DFT results

Task: estimate the PET-OMat-S (machine-learned potential) result for the Ag1 Al1 (11-20) surface (R-3m, rhombohedral) (thickness t = 5.9 Å).
Answer: surface formation energy 0.80 J/m²

Task: estimate the SevenNet-0 (machine-learned potential) result for the Co1 Ir1 Si2 (0 0 1) surface (P21, monoclinic) (thickness t = 18.5 Å).
Answer: surface formation energy 0.65 J/m²